Computed values

* bare Cu(111) surface relative to amorphous SiO2 with 4.1 OH nm⁻², initial uptake of HfCl4 after the inhibitor pyridine (100 Pa; a full layer wherever it stays), at 10 Pa precursor: transition-state theory on rev-vdW-DF2//r2SCAN+rVV10 (no better than guessing on published processes) (remark: this method missed its lab check on sticking probabilities; first steps on ideal surfaces, not a film's selectivity; one patch of a glass that a learned potential made; the limits are for a further step that takes 1 s or no time; the slab has a lower form; this approach missed its lab check on selectivity; uptake on Cu(111) is rough) lower limit of log10 of the uptake-rate ratio Cu(111)/SiO2 at 150 °C -8.7, lower limit of log10 of the uptake-rate ratio Cu(111)/SiO2 at 250 °C -9.8, lower limit of log10 of the uptake-rate ratio Cu(111)/SiO2 at 350 °C -10.1, upper bound on log10 of the uptake-rate ratio, Cu(111) to SiO2, at 150 °C 0.1, upper bound on log10 of the uptake-rate ratio, Cu(111) to SiO2, at 250 °C 0.4, upper bound on log10 of the uptake-rate ratio, Cu(111) to SiO2, at 350 °C 0.9